| Crystal | Theory | Result |
|---|---|---|
| WS2 grown at 1100 °C (anion share 0.9) with Nb at a doping level of 10^20 cm⁻³ | HSE06 defect energies with mass action | log10 hole carrier concentration (cm-3) 19.02; supersaturation (μ − μ_sat) -0.605 eV |
| AlSb, doped with 10^19.3 cm⁻³ Be, grown at 500 °C with anion share 1 | VASP (PBEsol with hybrid band edges) | log10 hole carrier concentration (cm-3) 19.30; supersaturation (μ − μ_sat) 0.271 eV |
| GaAs, doped with 10^20.52 cm⁻³ Be, grown at 1000 °C with anion share 0.6 | Our DFT code (r²SCAN) | log10 hole carrier concentration (cm-3) 20.52; log10 of the compensating charge density in cm⁻³ 16.61; log10 of the solubility limit in cm⁻³ 20.85; supersaturation (μ − μ_sat) -0.241 eV |
| GaAs grown at 850 °C (anion share 1) with Zn at a doping level of 10^17.8 cm⁻³ | Our DFT code (r²SCAN) | log10 hole carrier concentration (cm-3) 17.72; supersaturation (μ − μ_sat) -1.07 eV |
| Ga-doped Ge (10^19.8 cm⁻³) grown at 900 °C | HSE (25% exact exchange in Si, 33% in Ge) defect energies in mass action | log10 hole carrier concentration (cm-3) 19.80; log10 of the solubility limit in cm⁻³ 20.72; supersaturation (μ − μ_sat) -0.619 eV |
| BP, doped with 10^19.55 cm⁻³ Be, grown at 1100 °C with anion share 0.4 | Our DFT code (r²SCAN) | log10 hole carrier concentration (cm-3) 19.55; acceptor ionization energy 0.0727 eV; supersaturation (μ − μ_sat) 0.146 eV |
| 4H-SiC, doped with 10^19.9 cm⁻³ Al, grown at 2000 °C with anion share 1 | VASP (PBEsol with hybrid band edges) | log10 hole carrier concentration (cm-3) 17.48; acceptor ionization energy 0.354 eV; supersaturation (μ − μ_sat) -0.153 eV |
| GaP, doped with 10^19.1 cm⁻³ Mg, grown at 475 °C with anion share 0.7 | VASP (PBEsol with hybrid band edges) | log10 hole carrier concentration (cm-3) 16.50; acceptor ionization energy 0.0392 eV; log10 of the compensating charge density in cm⁻³ 18.62; supersaturation (μ − μ_sat) 0.527 eV |
| ZnTe, doped with 10^16.7 cm⁻³ Li, grown at 420 °C with anion share 0.6 | Our DFT code (r²SCAN) | log10 hole carrier concentration (cm-3) 16.78; acceptor ionization energy 0.0447 eV; log10 of the solubility limit in cm⁻³ 18.95; supersaturation (μ − μ_sat) -0.590 eV |
| InAs grown at 900 °C (anion share 0.7) with Mg at a doping level of 10^20.65 cm⁻³ | VASP (PBEsol with hybrid band edges) | log10 hole carrier concentration (cm-3) 11.49; log10 of the compensating charge density in cm⁻³ 20.27; log10 of the solubility limit in cm⁻³ 20.38; supersaturation (μ − μ_sat) 0.0437 eV |
| CuGaS2 grown at 950 °C (anion share 1, Cu share 1) with Zn at a doping level of 10^16 cm⁻³ | VASP (PBEsol with hybrid band edges) | log10 hole carrier concentration (cm-3) 18.33; log10 of the solubility limit in cm⁻³ 21.34; supersaturation (μ − μ_sat) -1.37 eV |
| cubic BN:Be (N_Be = 10^18.8 cm⁻³, T_growth = 1400 °C, anion share = 1) | VASP (PBEsol with hybrid band edges) | log10 hole carrier concentration (cm-3) 16.33; log10 of the compensating charge density in cm⁻³ 16.13; supersaturation (μ − μ_sat) 0.674 eV |